AlN(0001) surface with three F atoms per four surface Al atoms, surface Al atom (bonded to F and 3 N; 1.7 Å below the adsorbate-free surface's top heavy atom; one of 2 alike) beside reacted HBr (split into Br (on Al) and H (on F)), areal coverage of 1.00 per square nanometer; r2SCAN+rVV10 (remark: the slab has an unscreened polarization field; other products may be lower); internuclear distance of the aluminum-fluorine bond 1.66 Å; smallest bond length d(Al–N) 1.89 Å; maximum bond distance r_max(Al–N) 1.92 Å